Computed values

rock-salt ZrC (Fm-3m), (001) surface, 7.1 Å film | PBE | density of states within about 0.2 eV of the Fermi energy: 0.183 states/eV per atom
TiB (Pnma), (001) surface, 9.0 Å film | rev-vdW-DF2 | density of states within about 0.2 eV of the Fermi energy: 0.723 states/eV per atom
hexagonal SrGaAl (P$\bar{6}$m2, #187), (11$\bar{2}$0) facet, 4.4 Å thick film | PBEsol | density of states within about 0.2 eV of the Fermi energy: 0.610 states/eV per atom
rhombohedral Pb$_2$CGe (R3m, #160) | PBE | density of states within about 0.2 eV of the Fermi energy: 0.273 states/eV per atom | mean carrier speed at the Fermi energy: 5.456 10⁵ m/s
WIr, (100) film, about 11 Å thick | r²SCAN | density of states within about 0.2 eV of the Fermi energy: 0.665 states/eV per atom
tetragonal Hf$_3$CN$_2$ (I4/mmm, #139), (001) facet, 6.9 Å thick film | PBE | density of states within about 0.2 eV of the Fermi energy: 0.251 states/eV per atom
L10 NiFe (P4/mmm), (110) surface, 3.5 Å film | PBEsol | density of states within about 0.2 eV of the Fermi energy: 0.986 states/eV per atom | spin polarisation near the Fermi level: -65.30 % | largest atomic spin magnetic moment: 2.835 μ_B
Bi2Te3-type In$_2$Te$_3$, two-dimensional structure, layer count 1 | PBE+D3(BJ) | density of states within about 0.2 eV of the Fermi energy: 0.392 states/eV per atom